compound; symmetry; case; method; result
ordered Ga0.75Al0.25As; P3m1, trigonal; biaxially strained by +1.5% in the (0001) plane; SevenNet-0 (machine-learned potential); "energy relative to the unstrained cell 3.887 meV/atom; mean in-plane stress, positive in tension 1.703 GPa"
LiBiBr4; -; sheet, -0.5% biaxial strain in its plane; PET-OMAD-S (machine-learned potential); "energy relative to the unstrained cell 0.172 meV/atom; mean in-plane stress, positive in tension -0.121 N/m"